{"compound": "beta-Ga2O3", "space_group": "C2/m", "system": "Li on Ga's site next to interstitial H, in its lowest form at each charge", "method": "DD-r2SCAN", "remark": "the supercell may bias an open shell's anisotropy; not checked against measurements", "change in formation energy per unit tensile biaxial strain in the (001) plane for charge state +1 with the Fermi level at the valence band maximum [meV/%]": -137, "slope of defect formation energy vs. tensile strain, uniaxial stress along [100], charge +1, Fermi level at the valence band edge [meV/%]": -98}
{"compound": "monoclinic HfO2", "space_group": "P2_1/c", "system": "defect pair of an interstitial F atom and an interstitial H atom, ground-state configuration in each charge state", "method": "hybrid DFT (HSE06)", "remark": "the supercell may bias an open shell's anisotropy; not checked against measurements", "change in formation energy per unit tensile biaxial strain in the (001) plane for charge state +1 with the Fermi level at the valence band maximum [meV/%]": -51, "slope of defect formation energy vs. tensile strain, uniaxial stress along [100], charge +1, Fermi level at the valence band edge [meV/%]": 37}
{"compound": "InGaZnO4", "space_group": "P2/m", "system": "W on In's site, with its cations ordered, in its lowest form at each charge", "method": "DD-r2SCAN", "remark": "the supercell may bias an open shell's anisotropy; not checked against measurements", "change in formation energy per unit tensile biaxial strain in the (001) plane for charge state +1 with the Fermi level at the valence band maximum [meV/%]": 96, "slope of defect formation energy vs. tensile strain, uniaxial stress along [100], charge +1, Fermi level at the valence band edge [meV/%]": 2}
{"compound": "alpha-quartz SiO2", "system": "defect pair of O-site N and an interstitial H atom, ground-state configuration in each charge state", "method": "DFT (r2SCAN)", "remark": "the supercell may bias an open shell's anisotropy; not checked against measurements", "change in formation energy per unit tensile biaxial strain in the (001) plane for charge state +1 with the Fermi level at the valence band maximum [meV/%]": 2, "strain derivative of the defect formation energy for uniaxial stress along [100] (tensile strain positive), charge state +1, EF at the VBM, minimum over defect orientations [meV/%]": -10, "upper limit over orientations of the formation energy vs. tensile strain slope, uniaxial stress along [100], charge +1, Fermi energy at the valence band edge [meV/%]": 12}
{"compound": "beta-Si3N4", "system": "Si-site Ag, ground-state configuration in each charge state", "method": "DFT (r2SCAN)", "remark": "the supercell may bias an open shell's anisotropy; not checked against measurements", "change in formation energy per unit tensile biaxial strain in the (001) plane for charge state -1 with the Fermi level at the valence band maximum [meV/%]": -238, "strain derivative of the defect formation energy for uniaxial stress along [100] (tensile strain positive), charge state -1, EF at the VBM, minimum over defect orientations [meV/%]": -104, "upper limit over orientations of the formation energy vs. tensile strain slope, uniaxial stress along [100], charge -1, Fermi energy at the valence band edge [meV/%]": -17}
{"compound": "sapphire (Al2O3)", "system": "interstitial Ni atom, ground-state configuration in each charge state", "method": "hybrid DFT (HSE06)", "remark": "the supercell may bias an open shell's anisotropy; not checked against measurements", "change in formation energy per unit tensile biaxial strain in the (001) plane for charge state +1 with the Fermi level at the valence band maximum [meV/%]": -92, "strain derivative of the defect formation energy for uniaxial stress along [100] (tensile strain positive), charge state +1, EF at the VBM, minimum over defect orientations [meV/%]": -56, "upper limit over orientations of the formation energy vs. tensile strain slope, uniaxial stress along [100], charge +1, Fermi energy at the valence band edge [meV/%]": -18}
{"compound": "HfSiO4", "space_group": "I4_1/amd", "system": "Hf-site Mn, ground-state configuration in each charge state", "method": "hybrid DFT (HSE06)", "remark": "the supercell may bias an open shell's anisotropy; not checked against measurements", "change in formation energy per unit tensile biaxial strain in the (001) plane for charge state -1 with the Fermi level at the valence band maximum [meV/%]": 174, "strain derivative of the defect formation energy for uniaxial stress along [100] (tensile strain positive), charge state -1, EF at the VBM, minimum over defect orientations [meV/%]": 61, "upper limit over orientations of the formation energy vs. tensile strain slope, uniaxial stress along [100], charge -1, Fermi energy at the valence band edge [meV/%]": 105}
{"compound": "cubic In2O3", "system": "defect pair of an interstitial H atom and the O self-interstitial, ground-state configuration in each charge state", "method": "DFT (r2SCAN)", "remark": "the pair may not be bound; the supercell may bias an open shell's anisotropy; not checked against measurements", "lowest (most negative or least positive) strain derivative of the formation energy among defect orientations, (001) biaxial tension, charge state +2, Fermi level at the valence band maximum [meV/%]": -170, "max. slope of formation energy vs. (001) biaxial tensile strain across orientational variants of the defect, q = +2, EF = VBM [meV/%]": -122, "strain derivative of the defect formation energy for uniaxial stress along [110] (tensile strain positive), charge state +2, EF at the VBM, minimum over defect orientations [meV/%]": -91, "upper limit over orientations of the formation energy vs. tensile strain slope, uniaxial stress along [110], charge +2, Fermi energy at the valence band edge [meV/%]": -20}
{"compound": "sinoite (Si2N2O)", "system": "N vacancy, ground-state configuration in each charge state", "method": "hybrid DFT (HSE06)", "remark": "the same atoms are lower as another defect; the supercell may bias an open shell's anisotropy; not checked against measurements", "slope of the defect formation energy versus biaxial strain in the (001) plane (tensile positive) for charge state 0 [meV/%]": -47, "strain derivative of the defect formation energy under uniaxial tension along [100], charge state 0 [meV/%]": 6}
{"compound": "tetragonal GeO2", "system": "Ge-site Al, ground-state configuration in each charge state", "method": "DD-r2SCAN", "remark": "the supercell may bias an open shell's anisotropy; not checked against measurements", "slope of the defect formation energy versus biaxial strain in the (001) plane (tensile positive) for charge state 0 [meV/%]": -31, "strain derivative of the defect formation energy under uniaxial tension along [100], charge state 0 [meV/%]": -8}
{"compound": "baddeleyite (ZrO2)", "system": "Zr-site Nb, ground-state configuration in each charge state", "method": "hybrid DFT (HSE06)", "remark": "the supercell may bias an open shell's anisotropy; not checked against measurements", "slope of the defect formation energy versus biaxial strain in the (001) plane (tensile positive) for charge state 0 [meV/%]": 47, "strain derivative of the defect formation energy under uniaxial tension along [100], charge state 0 [meV/%]": 12}